Calculated properties

Compound; Space group; Case; Theory; Remark; Result
Ru2CuAl3; P4/nmm; neutral Al vacancy (8-fold site), 24-atom cell, from the pure elements; DFT-HSE06; doubtful: it includes the strain energy of another functional's geometry; E_f 2.60 eV
Sr3RuSb2O6; P-3m1; -; DFT-r2SCAN; -; formation enthalpy -1.90 eV atom⁻¹